Calculated properties

Q: What does DFT-PBEsol give for a Sb-for-Si substitution in wurtzite-kesterite Cu2ZnSiS4 (substituted fraction x = 1/4)?
A: The energy of substitution is 2.5 eV.

Task: estimate the DFT-r2SCAN result for P substituting for As (site 2 of 2) in In4As3Sb (I-42m) (1 in 12).
Answer: energy of substitution 0.1 eV